{"compound": "Ta2MoCo", "space_group": "P4/mmm, #123", "system": "(110)-oriented surface, 6.7 Å slab", "method": "MACE-MPA-0 (machine-learned potential)", "surface formation energy [J m⁻²]": 2.37}
{"compound": "V12NiSi3", "space_group": "Pmmm", "system": "neutral Si-on-V antisite (site 1 of 5), 32-atom cell, from the pure elements", "method": "GGA-PBEsol", "E_form [eV]": -0.77}
{"compound": "Ge5Si7", "space_group": "P-4m2", "system": "Sn substituting for Si (site 1 of 4), 1 in 28", "method": "GW (G0W0 from PBEsol)", "calculated largest Eg near the Fermi energy [eV]": 0.635, "calculated energy separation between the highest filled and lowest empty states [eV]": 0.635}
{"compound": "ZnGa2Se4", "space_group": "Fd-3m, #227", "method": "HSE", "cell volume per atom [Å³/atom]": 21.9}
{"compound": "HfNbSn", "space_group": "I4/mmm, #139", "system": "(100)-oriented surface, 8.0 Å slab", "method": "HSE", "density of states within about 0.2 eV of the Fermi energy [states/eV per atom]": 0.889}
{"compound": "FeCoPd2Ni5", "space_group": "Cm, #8", "method": "r²SCAN", "Poisson's ratio from the Hill-averaged bulk and shear moduli": 0.324, "polycrystalline longitudinal sound velocity [km s⁻¹]": 5.623, "transverse sound velocity vt of the polycrystalline aggregate [km s⁻¹]": 2.870, "Debye temperature from elastic wave velocities [K]": 420.7}
{"compound": "La2Cu2O5", "space_group": "P4_2/m, #84", "system": "Hf-for-La substitution, 1 out of 8", "method": "r²SCAN", "remark": "doubtful", "substitution energy E_sub [eV]": -0.02}
{"compound": "ZrPdGe", "space_group": "P21/m", "system": "neutral Zr vacancy (next to 5 Ge, 6 Pd and 4 Zr), 36-atom cell, from the pure elements", "method": "r²SCAN", "E_form [eV]": 3.30}
{"compound": "ZrCu4Al", "space_group": "F-43m", "system": "Si substituting for Al, 1 in 4", "method": "optB88-vdW", "remark": "doubtful: it includes the strain energy of another functional's geometry", "substitution energy E_sub [eV]": 1.07}
{"compound": "HfCoPtIn", "space_group": "R3m", "method": "PBEsol+DMFT", "maximum long-time d-shell magnetic moment in the paramagnetic phase [Bohr magnetons]": 1.282, "max. instantaneous d moment [Bohr magnetons]": 1.681}
{"compound": "Ta2Hf2C3", "space_group": "C2/m, #12", "method": "r²SCAN", "calculated energy gap [eV]": 0.00}
{"compound": "RuNi4Ga5", "space_group": "P4/mmm, #123", "system": "(110)-oriented surface, 8.3 Å slab", "method": "r²SCAN", "density of states within about 0.2 eV of the Fermi energy [states/eV per atom]": 0.564}